DFT results

r2SCAN on r2SCAN+rVV10 geometries gives γ-InSe (R3m) with 2 at.% of the Se sublattice occupied by As (3.4×10^20 cm^-3) (bulk layered host, neutral dopants in periodic supercell geometry at the site neighboring 3 In (bottom half of the layer in z), lattice held at undoped r2SCAN+rVV10 values, site sym. 3m, w/o SOC) (remark: not checked against measurements; another form is close in energy, and other methods may prefer it) an energy of the lowest VBM-derived level in the doped crystal relative to the undoped VBM of -0.510 eV, a spectral weight in the lowest-energy level arising from valence band edge splitting of 8 %, an energy shift upon doping of the second-lowest component of the split valence band maximum of 0.094 eV and a spectral weight (SW) of the second lowest of the levels split from the top of the valence band of 91 %. HSE06 on r2SCAN geometries predicts that Pb-substituted GaN (P63mc, Ga-site dopant fraction 6.25%, dopant concentration 2.7×10²¹ cm⁻³) (neutral dopants in a periodic supercell, undoped r2SCAN lattice parameters, without SOC) (remark: not checked against measurements; its carriers are neither clearly free nor bound) has a shift of the lowest minority-spin VBM-derived level upon doping of -0.397 eV, a spectral weight of the lowest VBM-derived level (minority spin) of 10 %, a doping-induced shift of the second-lowest level of the split valence band edge (minority spin) of 0.083 eV and a host VBM character of the second-lowest VBM-derived minority-spin level of 83 %. LAK on r2SCAN geometries predicts that Si-doped anatase TiO2 (I41/amd) with 3.12% of the Ti sites substituted (9.1×10²⁰ cm⁻³) (neutral dopants in a periodic supercell, undoped r2SCAN lattice parameters, without SOC) (remark: not checked against measurements) has an energy of the lowest VBM-derived level in the doped crystal relative to the undoped VBM of -0.049 eV, a spectral weight in the lowest-energy level arising from valence band edge splitting of 47 %, an energy shift upon doping of the second-lowest component of the split valence band maximum of 0.109 eV and a spectral weight (SW) of the second lowest of the levels split from the top of the valence band of 48 %. TASK on r2SCAN+rVV10 geometries gives HfS2 (P-3m1) with 5.56% As substitution for S (1.7×10²¹ cm⁻³) (neutral dopants periodically arranged in the layered bulk, cell fixed to the undoped r2SCAN+rVV10 one, spin-orbit interaction omitted) (remark: not checked against measurements; its carriers are neither clearly free nor bound; the valence band edge is ill-defined) a shift of the lowest minority-spin VBM-derived level upon doping of -0.232 eV, a spectral weight of the lowest VBM-derived level (minority spin) of 51 %, a doping-induced shift of the second-lowest level of the split valence band edge (minority spin) of 0.841 eV and a host VBM character of the second-lowest VBM-derived minority-spin level of 42 %. TASK on r2SCAN geometries gives BP (F-43m) with Mg on 3.12% of the B sites (1.3×10²¹ cm⁻³) (periodic array of neutral dopants, at the undoped r2SCAN lattice, no spin-orbit coupling) (remark: not checked against measurements) an energy of the lowest VBM-derived level in the doped crystal relative to the undoped VBM of -0.935 eV, a spectral weight in the lowest-energy level arising from valence band edge splitting of 22 %, an energy shift upon doping of the second-lowest component of the split valence band maximum of 0.332 eV and a spectral weight (SW) of the second lowest of the levels split from the top of the valence band of 74 %. DFT-r2SCAN predicts that InN (P63mc) with Te on 6.25% of the N sites (2.0×10²¹ cm⁻³) (periodic array of neutral dopants, at the undoped r2SCAN lattice, no spin-orbit coupling) (remark: not checked against measurements) has an energy of the lowest VBM-derived level in the doped crystal relative to the undoped VBM of -0.271 eV, a spectral weight in the lowest-energy level arising from valence band edge splitting of 24 %, an energy shift upon doping of the second-lowest component of the split valence band maximum of 0.172 eV and a spectral weight (SW) of the second lowest of the levels split from the top of the valence band of 61 %. TASK on r2SCAN geometries gives Ge-doped anatase TiO2 (I41/amd) with 3.12% of the Ti sites substituted (9.1×10²⁰ cm⁻³) (neutral dopants in a periodic supercell, undoped r2SCAN lattice parameters, without SOC) (remark: not checked against measurements) an energy of the lowest VBM-derived level in the doped crystal relative to the undoped VBM of -0.069 eV, a spectral weight in the lowest-energy level arising from valence band edge splitting of 16 %, an energy shift upon doping of the second-lowest component of the split valence band maximum of 0.020 eV and a spectral weight (SW) of the second lowest of the levels split from the top of the valence band of 83 %. DFT-r2SCAN gives 3C-SiC (F-43m) with Zn on 6.25% of the Si sites (3.0×10²¹ cm⁻³) (periodic array of neutral dopants, at the undoped r2SCAN lattice, no spin-orbit coupling) (remark: not checked against measurements; its carriers are neither clearly free nor bound; the valence band edge is ill-defined) a shift of the lowest minority-spin VBM-derived level upon doping of -0.433 eV, a spectral weight of the lowest VBM-derived level (minority spin) of 44 %, a doping-induced shift of the second-lowest level of the split valence band edge (minority spin) of 0.684 eV and a host VBM character of the second-lowest VBM-derived minority-spin level of 49 %. HSE06 on r2SCAN geometries predicts that AlAs (F-43m) at 6.25% Cd occupancy of the Al site (1.4×10²¹ Cd atoms per cm³) (neutral dopants in a periodic supercell, undoped r2SCAN lattice parameters, without SOC) (remark: not checked against measurements) has an energy of the lowest VBM-derived level in the doped crystal relative to the undoped VBM of -0.582 eV, a spectral weight in the lowest-energy level arising from valence band edge splitting of 13 %, an energy shift upon doping of the second-lowest component of the split valence band maximum of 0.210 eV and a spectral weight (SW) of the second lowest of the levels split from the top of the valence band of 83 %. HSE06 on r2SCAN geometries predicts that heavily cadmium-doped 4H-SiC (P6_3mc) with 1.56% carbon-site substitution (7.6×10²⁰ cm⁻³) (neutral dopants periodically arranged on hexagonal sites (4 Si neighbors, symmetry 3m), undoped lattice constants from r2SCAN, SOC omitted) (remark: not checked against measurements) has a ΔE on doping, lowest split VBM level (majority spin) of -0.113 eV, a spectral weight of the lowest level of the split valence band edge (majority spin) of 87 %, an energy of the second-lowest majority-spin VBM-derived level relative to the undoped VBM of 1.889 eV and a host VBM character of the second-lowest VBM-derived majority-spin level of 7 %. TASK on r2SCAN geometries predicts that cubic BN (F-43m) containing 5.3×10²¹ cm⁻³ substitutional C on N sites (6.25% site fraction) (neutral dopants in a periodic supercell, undoped r2SCAN lattice parameters, without SOC) (remark: not checked against measurements) has an energy of the lowest VBM-derived level in the doped crystal relative to the undoped VBM of -1.278 eV, a spectral weight in the lowest-energy level arising from valence band edge splitting of 14 %, an energy shift upon doping of the second-lowest component of the split valence band maximum of 0.594 eV and a spectral weight (SW) of the second lowest of the levels split from the top of the valence band of 84 %. LAK on r2SCAN geometries gives cubic SrTiO3 (Pm-3m) containing 2.1×10²¹ cm⁻³ substitutional F on O sites (4.17% site fraction) (neutral dopants in a periodic supercell, undoped r2SCAN lattice parameters, without SOC) (remark: not checked against measurements; forms that distort the whole host were lower) an energy of the lowest VBM-derived level in the doped crystal relative to the undoped VBM of -0.495 eV, a spectral weight in the lowest-energy level arising from valence band edge splitting of 8 %, an energy shift upon doping of the second-lowest component of the split valence band maximum of -0.372 eV, a spectral weight (SW) of the second lowest of the levels split from the top of the valence band of 14 %, a shift on doping of the third-lowest level of the split valence band edge of -0.075 eV and a weight of the third-lowest level split from the VBM of 41 %.